First-principles data

PBEsol run on HgZnS2 (mercury zinc sulfide) in I-42d, #122 finished: hole mass (harmonic mean over directions) = 0.210 m_e, shear modulus (Hill average) = 24.06 GPa, Young's modulus (Hill average) = 64.70 GPa, elastic constant C11 = 89.10 GPa, elastic constant C12 = 60.67 GPa, elastic constant C13 = 59.55 GPa
LDA run on Zn3PBrI2 in Pm finished: hole mass (harmonic mean over directions) = 0.446 m_e
r2SCAN run on SrSeF6 in C2/m, #12 (remark: doubtful) finished: hole mass (harmonic mean over directions) = 1.751 m_e
LDA run on CsLiCu2Br4 (cesium lithium copper bromide) in I222, #23 finished: hole mass (harmonic mean over directions) = 1.633 m_e